First-principles data

| Formula | Space group | System | Method | Result |
|---|---|---|---|---|
| monoclinic hafnium oxide | P2_1/c, #14 | nearest-neighbor N_O–H_i pair, charge 0, at a 3-fold site of O, C1 symmetry, atom: the defect's H, with 1 N and 2 Hf as neighbours | r²SCAN | d(H···O) in N–H···O (nearest facing acceptor) 2.14 Å; N···O distance to the nearest acceptor that the N–H bond points toward 2.74 Å; N-H···O angle to the nearest acceptor that the N-H bond points toward 116 ° |
| monoclinic IGZO | P2/m, #10 | nearest-neighbor N_O–H_i pair, Ga and Zn ordered in rows, charge 0, Cs symmetry, atom: the defect's H, with 1 N as neighbours | r²SCAN | d(H···O) in N–H···O (nearest facing acceptor) 2.05 Å; N···O distance to the nearest acceptor that the N–H bond points toward 2.83 Å; N-H···O angle to the nearest acceptor that the N-H bond points toward 132 ° |
| monoclinic ZrO2 | P21/c | N on O's site next to interstitial H, charge +2, at a 3-fold site of O, C1 symmetry, atom: the defect's H, with 1 N as neighbours | r²SCAN | d(H···O) in N–H···O (nearest facing acceptor) 2.15 Å; N···O distance to the nearest acceptor that the N–H bond points toward 2.68 Å; N-H···O angle to the nearest acceptor that the N-H bond points toward 110 ° |
| sapphire (alumina) | - | nearest-neighbor Mg_Al–H_i pair, charge +2, C1 symmetry, atom: the defect's H, with 1 O as neighbours | r²SCAN | H···A distance (A = nearest acceptor faced by O–H, here O) 1.69 Å; O···O separation in the O–H···O contact with the nearest acceptor that the bond faces 2.68 Å; O–H···O bond angle for the closest acceptor that O–H points towards 171 ° |
| c-indium oxide | - | nearest-neighbor Al_In–H_i pair, charge +1, C1 symmetry, atom: the defect's H, with 1 O as neighbours | r²SCAN | H···A distance (A = nearest acceptor faced by O–H, here O) 1.87 Å; O···O separation in the O–H···O contact with the nearest acceptor that the bond faces 2.67 Å; O–H···O bond angle for the closest acceptor that O–H points towards 137 ° |